Simulation summary

## germanium–a-P2Si2O9 interface
DFT (r2SCAN) results
remark: a learned potential made the glass; this method failed its lab check
dielectric film density: 2.057 g/cm3
electronic contribution to the insulator's dielectric constant: 2.039

## indium arsenide (110) [F-43m] on a strontium metaniobate (010) [P21/c] substrate
r2SCAN+rVV10 with HSE06 band edges results
band offset VBM(InAs) − VBM(SrNb2O6): 3.18 eV
band offset CBM(InAs) − CBM(SrNb2O6): -1.04 eV